At the r²SCAN level, Ag2GeTe3 (Cmc2_1) (remark: doubtful: it includes the strain energy of another functional's geometry) shows a formation energy of -0.08 eV per atom.
According to GGA-PBEsol, AgBiOSe (P4/nmm) has a mean electron effective mass of 0.15 electron masses.
At the SCAN level, C20H17ClN2O4 (P1) (at 8 GPa) shows a hole mass (harmonic mean over directions) of 2.138 m_e.
At the HSE06 level, CoCuNiTi (F-43m) (remark: without LO-TO splitting) shows a highest zone-center phonon frequency of 254 cm⁻¹.
At the PBEsol+DMFT level, Cl6CsMnY (P-31c) shows a largest lasting moment of a d shell in the paramagnet of 4.878 μB and a largest instantaneous moment of a d shell of 4.890 μB.
According to LDA, Al5Co4Ru (P4/mmm) (remark: doubtful: it includes the strain energy of another functional's geometry) has a formation energy of -0.65 eV per atom.
According to HSE06+D3, C6H18Si2S (C2/c) has a density of 1.088 g/cm³, a mean distance to the nearest neighbour of 1.188 Å, a lattice constant a of 8.933 Å, a lattice constant b of 10.84 Å, a lattice constant c of 11.48 Å and a β of the conventional cell of 101.6 °.
According to PET-OMAD-S (machine-learned potential), Mg2Si2SbPAs2 (C2) has a volume of 24.0 Å³ per atom.
According to r2SCAN+D3(BJ), MoS2Se4W2 (P3m1) has a formation energy of -0.76 eV per atom.
At the PET-OMat-S (machine-learned potential) level, CaFeGe2Pd (I-4m2) (remark: not the ground state) shows a volume of 17.9 Å³ per atom.
According to mBJ, double perovskite NiO6Sr2W (I4/m) ([001] axis strained uniaxially by +1%) (remark: doubtful) has a hole mass (harmonic mean over directions) of 0.815 m_e.
At the r²SCAN level, Cu6O7Si2 (C2/m) shows a hole mass (harmonic mean over directions) of 3.117 m_e.
According to r2SCAN+D3(BJ)-ATM, In4SnTe4 (Pa-3) has a formation energy of -0.38 eV per atom.
According to HSE06, O8Ta3 (Pmma) ([010] axis strained uniaxially by -0.75%) has a density of states within about 0.4 eV of the Fermi level of 0.307 states/eV per atom, an energy relative to the unstrained cell of 1.307 meV/atom and a uniaxial stress, positive in tension of -4.348 GPa.
At the PBEsol+SOC level, CuEuFTe (P4/nmm) shows a net magnetic moment of 1.74 μB per atom.
According to HSE06+D3(BJ), NbS8Sn2Ti (P3m1) has a volume of 19.8 Å³ per atom.
According to rev-vdW-DF2, In2STe (Ima2) has a calculated band gap of 0.00 eV.
According to r2SCAN+D3(BJ), SSe7TiV3 (Pm) has a volume of 20.3 Å³ per atom.
At the GW (G0W0 from r2SCAN) level, a 2D form of Cl2Mg (+1% in-plane biaxial strain) (remark: doubtful) shows a calculated smallest direct gap of 10.02 eV.
At the r²SCAN level, FeIn3Zr2 (P6_3/mmc) (remark: not the ground state; doubtful) shows a volume of 20.4 Å³ per atom.
At the r²SCAN level, SSbSc2 (R-3m) shows an elastic constant C13 of 61.12 GPa, an elastic constant C33 of 144.4 GPa, an elastic constant C44 of 70.25 GPa, a Poisson's ratio (Hill average) of 0.238, a longitudinal speed of sound in a polycrystal of 5.698 km/s and a transverse speed of sound in a polycrystal of 3.343 km/s.
At the HSE06 level, CPb2Sc4 (I4/mmm) (remark: without LO-TO splitting) shows a highest zone-center phonon frequency of 536 cm⁻¹.
According to MACE-MPA-0 (machine-learned potential), Ga2Al2B3As7 (R3m) has an elastic constant C44 of 32.40 GPa, a Poisson's ratio (Hill average) of 0.299, a Vickers hardness (empirical estimate) of 5.101 GPa, a longitudinal speed of sound in a polycrystal of 5.053 km/s, a transverse speed of sound in a polycrystal of 2.705 km/s and an elastic Debye temperature of 335.5 K.
According to HSE06, AlMgScTe4 (I-4) has a calculated band gap of 2.16 eV.